{"compound": "BaHf(BO3)2", "space_group": "P21/m, #11", "method": "PBE", "formation energy from the elements [eV per atom]": -2.9}